Crystal	Case	Theory	Remark	Shortest Zn-Zn distance [Å]	Shortest Zn-Cu distance [Å]	Bader charge of the Zn solute [e]	Expansion normal to the boundary, relative to the clean one [Å]
Zn at the Σ9 (114)[1-10] symmetric tilt boundary in face-centred cubic Cu	Cu-site substitution, solute areal density 3.69 nm⁻²	r2SCAN meta-GGA	a lower structure may exist	2.53	2.64	0.22	0.05